Calculated properties

rock-salt ZrN (Fm-3m), Hf substituting for Zr, 1 in 16
functional: SCAN
DOS within ~0.4 eV of EF: 0.300 states/eV per atom

AuSbTe2 (R3m), (11-20) surface, 8.3 Å film
functional: PBE+D3(BJ)
DOS within ~0.2 eV of EF: 0.578 states/eV per atom